Calculated properties

Compound	System	Theory	Shortest bond from adsorbate N to surface Ru [Å]	Longest N-H bond length within the adsorbate [Å]	N-N bond length within the adsorbate [Å]
N2H4 adsorbed on the (10-15) face of ruthenium with an existing adlayer of 1.8 acac/nm²	1.69 nm² cell, acac: acetylacetonate	rev-vdW-DF2	2.17	1.06	1.47